Calculated properties

[DFT-r2SCAN] amorphous InGaZnO4 (a-InGaZnO4), O atom (bonded to 2 In, 1 Ga and 1 Zn; 3.05 Å from the defect) at an O vacancy (charge +2; the missing O was bonded to 2 In and 1 Zn; nearest metals In at 2.2 Å, Ga at 2.4 Å, Zn at 2.7 Å, Ga at 3.0 Å and In at 3.0 Å) (remark: not checked against measurements; a learned potential made the glass; without the cell's charged background, about 0.2 eV higher per unit of positive charge; with the core hole its sign may differ): initial-state O 1s binding-energy shift (relative to its element's mean in the defect-free film) = 0.06 eV, initial-state O 1s binding-energy shift (relative to the same atom without the defect) = -0.11 eV
[DFT-r2SCAN] amorphous oxide of In and Ga in the atomic ratio 1:5, O atom (bonded to 1 In and 2 Ga; 2.66 Å from the defect) at interstitial H (charge -1; as H on metal; nearest metals Ga at 1.5 Å, Ga at 2.5 Å, In at 2.5 Å, Ga at 3.0 Å and Ga at 3.2 Å) (remark: not checked against measurements; a learned potential made the glass; usually not the lowest form at this charge; includes a lasting rearrangement of the glass; without the cell's charged background, about 0.2 eV higher per unit of positive charge; with the core hole its sign may differ): initial-state O 1s binding-energy shift (relative to its element's mean in the defect-free film) = 0.07 eV, initial-state O 1s binding-energy shift (relative to the same atom without the defect) = 0.09 eV
[DFT-r2SCAN] amorphous InGaZnO_x (In/Ga/Zn molar ratio 4/2/3), O atom (bonded to 2 In, 1 Ga and 1 Zn; 3.08 Å from the defect) at interstitial H (charge -1; as H on metal; nearest metals In at 1.8 Å, Zn at 1.8 Å, Ga at 2.8 Å, In at 2.9 Å and Zn at 3.0 Å) (remark: not checked against measurements; a learned potential made the glass; usually not the lowest form at this charge; without the cell's charged background, about 0.2 eV higher per unit of positive charge; with the core hole its sign may differ): initial-state O 1s binding-energy shift (relative to its element's mean in the defect-free film) = 0.18 eV, initial-state O 1s binding-energy shift (relative to the same atom without the defect) = -0.27 eV
[DFT-r2SCAN] amorphous InGaZnO_x (In/Ga/Zn molar ratio 4/1/1), O atom (bonded to 3 In and 1 Zn; 2.45 Å from the defect) at interstitial H (charge -1; as a hydroxyl; nearest metals Zn at 2.2 Å, In at 2.4 Å, In at 2.6 Å, Ga at 2.7 Å and Zn at 3.2 Å) (remark: not checked against measurements; a learned potential made the glass; the structure isn't a minimum in HSE06; metals trap two of the electrons, and in HSE06 such forms are almost never as stable as charge +1; includes a lasting rearrangement of the glass; without the cell's charged background, about 0.2 eV higher per unit of positive charge; with the core hole its sign may differ): initial-state O 1s binding-energy shift (relative to its element's mean in the defect-free film) = 0.30 eV, initial-state O 1s binding-energy shift (relative to the same atom without the defect) = 0.01 eV
[DFT-r2SCAN] amorphous InGaZnO_x (In/Ga/Zn molar ratio 2/1/2), O atom (neighbours Ga at 1.95 Å (which has 4 O), Zn at 2.09 Å (4 O), In at 2.13 Å (5 O), In at 2.28 Å (6 O); 2.47 Å from the defect) at an O vacancy (charge +2; the missing O was bonded to 3 In; nearest metals In at 2.2 Å, In at 2.9 Å, In at 3.0 Å, Zn at 3.1 Å and Ga at 3.6 Å) (remark: not checked against measurements; a learned potential made the glass; without the cell's charged background, about 0.2 eV higher per unit of positive charge; with the core hole its sign may differ): initial-state O 1s binding-energy shift (relative to its element's mean in the defect-free film) = 0.59 eV, initial-state O 1s binding-energy shift (relative to the same atom without the defect) = 0.50 eV
[DFT-r2SCAN] amorphous InGaZnO_x (In/Ga/Zn molar ratio 10/1/1), O atom (bonded to 4 In; 2.57 Å from the defect) at an O vacancy holding two H (charge 0; as two H on metals; the missing O was bonded to 2 In, 1 Ga and 1 Zn; nearest metals Ga at 2.2 Å, Zn at 2.2 Å, In at 2.2 Å, In at 2.3 Å and In at 3.6 Å) (remark: not checked against measurements; a learned potential made the glass; with the core hole its sign may differ): initial-state O 1s binding-energy shift (relative to its element's mean in the defect-free film) = 0.27 eV, initial-state O 1s binding-energy shift (relative to the same atom without the defect) = -0.21 eV
[DFT-r2SCAN] amorphous oxide of In and Ga in the atomic ratio 1:1, O atom (bonded to 1 In and 3 Ga; 2.74 Å from the defect) at interstitial H (charge -1; as a hydroxyl; nearest metals Ga at 2.4 Å, Ga at 2.4 Å, Ga at 2.6 Å, In at 2.9 Å and In at 3.1 Å) (remark: not checked against measurements; a learned potential made the glass; it may ionize in a larger cell; metals trap two of the electrons, and in HSE06 such forms are almost never as stable as charge +1; includes a lasting rearrangement of the glass; without the cell's charged background, about 0.2 eV higher per unit of positive charge; with the core hole its sign may differ): initial-state O 1s binding-energy shift (relative to its element's mean in the defect-free film) = 0.39 eV, initial-state O 1s binding-energy shift (relative to the same atom without the defect) = 0.30 eV
[DFT-r2SCAN] amorphous InGaZnO_x (In/Ga/Zn molar ratio 1/3/6), O atom (bonded to 3 Zn; 2.93 Å from the defect) at an O vacancy (charge 0; the missing O was bonded to 4 Zn; nearest metals Zn at 1.6 Å, Zn at 1.7 Å, Zn at 1.8 Å, Zn at 1.9 Å and Zn at 2.7 Å) (remark: not checked against measurements; a learned potential made the glass; with the core hole its sign may differ): initial-state O 1s binding-energy shift (relative to its element's mean in the defect-free film) = -0.23 eV, initial-state O 1s binding-energy shift (relative to the same atom without the defect) = 0.06 eV
[DFT-r2SCAN] amorphous InGaZnO_x (In/Ga/Zn molar ratio 3/1/2), O atom (bonded to 2 In, 1 Ga and 1 Zn; 3.83 Å from the defect) at an O vacancy holding one H (charge +1; as H on metal; the missing O was bonded to 1 In and 3 Zn; nearest metals Zn at 2.0 Å, In at 2.1 Å, Zn at 2.4 Å, Zn at 2.5 Å and Zn at 3.4 Å) (remark: not checked against measurements; a learned potential made the glass; without the cell's charged background, about 0.2 eV higher per unit of positive charge; with the core hole its sign may differ): initial-state O 1s binding-energy shift (relative to its element's mean in the defect-free film) = 0.04 eV, initial-state O 1s binding-energy shift (relative to the same atom without the defect) = -0.03 eV
[DFT-r2SCAN] amorphous Ga2O3, O atom (bonded to 3 Ga; 3.77 Å from the defect) at interstitial H (charge +1; as a hydroxyl; nearest metals Ga at 2.4 Å, Ga at 2.6 Å, Ga at 2.6 Å, Ga at 3.1 Å and Ga at 3.4 Å) (remark: not checked against measurements; a learned potential made the glass; includes a lasting rearrangement of the glass; without the cell's charged background, about 0.2 eV higher per unit of positive charge; with the core hole its sign may differ): initial-state O 1s binding-energy shift (relative to its element's mean in the defect-free film) = 0.66 eV, initial-state O 1s binding-energy shift (relative to the same atom without the defect) = 0.19 eV
[DFT-r2SCAN] amorphous oxide of In and Zn in the atomic ratio 1:2, O atom (bonded to 2 In and 2 Zn; 2.87 Å from the defect) at interstitial H (charge -1; as H on metal; nearest metals Zn at 1.6 Å, Zn at 1.8 Å, Zn at 2.3 Å, Zn at 3.1 Å and In at 3.3 Å) (remark: not checked against measurements; a learned potential made the glass; usually not the lowest form at this charge; includes a lasting rearrangement of the glass; without the cell's charged background, about 0.2 eV higher per unit of positive charge; with the core hole its sign may differ): initial-state O 1s binding-energy shift (relative to its element's mean in the defect-free film) = -0.07 eV, initial-state O 1s binding-energy shift (relative to the same atom without the defect) = 0.22 eV
[DFT-r2SCAN] amorphous oxide of In and Ga in the atomic ratio 1:2, O atom (bonded to 2 In and 1 Ga; 3.94 Å from the defect) at interstitial H (charge -1; as H on metal; nearest metals In at 1.8 Å, Ga at 2.1 Å, Ga at 3.1 Å, Ga at 3.4 Å and Ga at 3.7 Å) (remark: not checked against measurements; a learned potential made the glass; usually not the lowest form at this charge; without the cell's charged background, about 0.2 eV higher per unit of positive charge; with the core hole its sign may differ): initial-state O 1s binding-energy shift (relative to its element's mean in the defect-free film) = -0.95 eV, initial-state O 1s binding-energy shift (relative to the same atom without the defect) = -0.47 eV